Calculated properties

| Crystal | System | Theory | Remark | Core-level Zn 2p binding-energy shift (relative to its element's mean in the defect-free film) [eV] |
|---|---|---|---|---|
| low-density a-InGaZnO4 (ρ = 4.75 g/cm³) | Zn atom (neighbours O at 1.88, 1.96, 1.99 and 2.03 Å; nearest metal Zn at 2.73 Å), pristine structure from quench run 6 | LAK ΔSCF on r²SCAN geometries | not checked against measurements; a learned potential made the glass | -0.28 |